First-principles data

With r2SCAN, we obtain for TcTa₂O₇ (space group I4̄m2, no. 119) a magnetic moment per atom of 0.00 μ_B/atom.
With r2SCAN, we obtain for RuTlO₄ (space group Imma, no. 74) a magnetic moment per atom of 0.00 μ_B/atom.